{"compound": "c-In2O3", "method": "DFT-HSE06", "calculated widest gap near the Fermi level [eV]": 2.569, "calculated gap between filled and empty levels [eV]": 2.569, "measured": "optical gap 3.7 eV"}
{"compound": "SnS2", "space_group": "Fd-3m, No. 227", "system": "Fe substituting for Sn (Fe_Sn), 6.25% Fe substitution", "method": "DD-r2SCANH", "remark": "doubtful", "calculated widest gap near the Fermi level [eV]": 2.128, "measured": "undoped SnS2 (P-3m1): band gap 2.2 eV (298 K, direct)"}
{"compound": "WSTe", "system": "atomically thin sheet", "method": "HISS", "calculated widest gap near the Fermi level [eV]": 1.868, "calculated gap between filled and empty levels [eV]": 1.868}
{"compound": "Ca3C3Cl2", "space_group": "Cmcm, No. 63", "method": "DFT-HSE06", "calculated widest gap near the Fermi level [eV]": 2.009, "calculated gap between filled and empty levels [eV]": 2.009}